Calculated properties

Calculations on ZrTaSi [I4/mmm] with DFT-r2SCAN yield a mean density of states in a window of roughly ±0.2 eV centred on EF of 0.471 states/eV per atom. With r²SCAN+rVV10, we obtain for NbNiAl2 [Pmmn] a mean density of states in a window of roughly ±0.2 eV centred on EF of 0.542 states/eV per atom. Calculations on TaRhIr2 [P4/mmm] (on the lattice of TaRhNi2) with DFT-PBEsol yield a mean density of states in a window of roughly ±0.2 eV centred on EF of 0.336 states/eV per atom and a ⟨vF⟩ of 7.044 10⁵ m/s. With DFT (LDA), we obtain for W3VC2N2 [R-3m] a mean density of states in a window of roughly ±0.2 eV centred on EF of 0.615 states/eV per atom. With LDA (VWN), we obtain for EuPtSn2Si [I4mm] a mean density of states in a window of roughly ±0.2 eV centred on EF of 0.602 states/eV per atom, a DOS spin polarization near EF of 52.96 % and a largest local magnetic moment (spin contribution) of 6.734 μ_B. Calculations on TaVWRu [P4mm] with mBEEF yield a mean density of states in a window of roughly ±0.2 eV centred on EF of 0.404 states/eV per atom and a ⟨vF⟩ of 3.637 10⁵ m/s. With DFT (LDA), we obtain for Y2CrN [R-3m] (+3% (0001) biaxial strain) a mean density of states in a window of roughly ±0.2 eV centred on EF of 1.089 states/eV per atom, a ⟨vF⟩ of 2.044 10⁵ m/s, a DOS spin polarization near EF of -13.84 % and a largest local magnetic moment (spin contribution) of 3.616 μ_B. With LAK, we obtain for HfTe [P-6m2] (at a pressure of 4 GPa) a mean density of states in a window of roughly ±0.2 eV centred on EF of 0.103 states/eV per atom. With DFT-PBEsol, we obtain for Sr4PtAu [P4/mmm] a mean density of states in a window of roughly ±0.2 eV centred on EF of 0.613 states/eV per atom, a VRH shear modulus G of 9.69 GPa, a Hill-averaged Young's modulus of 26.38 GPa, an elastic stiffness constant C11 of 45.20 GPa, an elastic stiffness constant C12 of 36.70 GPa and an elastic stiffness constant C13 of 13.37 GPa. With DFT (LDA), we obtain for YNbN2 [R-3m] a mean density of states in a window of roughly ±0.2 eV centred on EF of 0.376 states/eV per atom, a ⟨vF⟩ of 5.369 10⁵ m/s, a direction-averaged ωp of 5.425 eV, an in-plane Drude plasma frequency of 5.904 eV, a Drude plasma energy ħω_p along the c axis of 4.312 eV and a directionally averaged resistivity–mean free path product of 10.51 10⁻¹⁶ Ω m². Calculations on Ba2CaAl [P4/mmm] with HISS+SOC yield a mean density of states in a window of roughly ±0.2 eV centred on EF of 0.605 states/eV per atom and a ⟨vF⟩ of 3.945 10⁵ m/s. Calculations on Ti2CoAl3 [R-3m] with DFT (LDA) yield a mean density of states in a window of roughly ±0.2 eV centred on EF of 1.067 states/eV per atom.